First-principles data

Compound, Symmetry, System, Functional, Remark, "Binding energy (of the most stable configuration found, positive if they attract) [eV]"
cubic Cu, No. 225, "F_Cu + O_i defect complex, 108 atoms in the defect-free supercell", PBEsol on rescaled r2SCAN geometries, "not checked against measurements; the interaction reaches far, so further shells and periodic images may matter", 0.737